{"compound": "HCOOH on GaN(0001) with 75% of top Ga sites capped by NH2 and 25% by NH3", "system": "0.95 intact molecules per nm²", "method": "r2SCAN+rVV10", "remark": "the slab has an unscreened polarization field; at best metastable, as a reacted form is lower in r2SCAN+rVV10", "adsorption-induced deformation energy of the surface [eV]": 0.14, "molecular deformation energy on adsorption [eV]": 0.14, "E_int between the deformed adsorbate and surface [eV]": -0.92, "dispersion component of the adsorption energy from the nonlocal correlation functional [eV]": -0.16, "ΔZPE of adsorption [eV]": 0.01, "top harmonic vibrational wavenumber of the adsorbate [cm^-1]": 2999}
{"compound": "MoO2Cl2 on the As-dimer-terminated GaAs(100)-(2×2) surface with one H on each dimer", "system": "0.78 intact molecules per nm²", "method": "r2SCAN+rVV10", "adsorption-induced deformation energy of the surface [eV]": 0.22, "molecular deformation energy on adsorption [eV]": 0.80, "E_int between the deformed adsorbate and surface [eV]": -1.83, "dispersion component of the adsorption energy from the nonlocal correlation functional [eV]": -0.34, "ΔZPE of adsorption [eV]": 0.01, "top harmonic vibrational wavenumber of the adsorbate [cm^-1]": 997}
{"compound": "Pt(MeCp)Me3 adsorbed on Ge(100)-(2×1), with one OH and one H on each dimer, and every OH on the same side of the row", "system": "0.78 intact molecules per nm²", "method": "r2SCAN+rVV10", "adsorption-induced deformation energy of the surface [eV]": 0.07, "molecular deformation energy on adsorption [eV]": 0.04, "E_int between the deformed adsorbate and surface [eV]": -0.80, "dispersion component of the adsorption energy from the nonlocal correlation functional [eV]": -0.47}